With rVV10, we obtain for CeOHI (R-3m) a bulk modulus of 44 GPa. Calculations on La2YInN (P4/mmm) with rMS-RPBEl (remark: doubtful: it includes the strain energy of another functional's geometry) yield an energy of mixing from La3InN and Y3InN in the Pm-3m structure of 31.25 meV/atom. Calculations on Hf3Se4Te2 (P-3m1) with rVV10 (remark: without LO-TO splitting) yield a highest zone-center phonon of 208 cm⁻¹. With DFT-r2SCAN, we obtain for Ba2HgO2Br2 (C2/m) (remark: doubtful) a hole mass (harmonic mean over directions) of 3.008 m_e.